Simulation summary

According to B2GP-PLYP-D3(BJ)//ωB97X-D3(BJ), the gas-phase dissociative ionization e⁻ + SiHMeCl → SiMeCl + H⁺ + 2 e⁻ (remark: not checked against measurements) has a thermochemical threshold energy at 0 K of 16.01 eV.
According to CCSD(T)//ωB97X-D3(BJ), the gas-phase dissociative ionization e⁻ + SiMeEt → SiEt + CH3⁺ + 2 e⁻ (remark: not checked against measurements) has a thermochemical threshold energy at 0 K of 12.95 eV.
At the B2GP-PLYP-D3(BJ)//ωB97X-D3(BJ) level, the polar dissociation of an isolated ZrCl3(NC4H8) molecule to ZrCl2(NC4H8)⁺ and Cl⁻ by electron impact (ligand: pyrrolidino) (remark: not checked against measurements) shows a thermochemical threshold energy at 0 K of 8.17 eV.
At the r²SCAN-D4//ωB97X-D3(BJ) level, the gas-phase dissociative electron attachment e⁻ + ZrCpCl → ZrCp⁻ + Cl (remark: not checked against measurements) shows a thermochemical threshold energy at 0 K of 4.90 eV.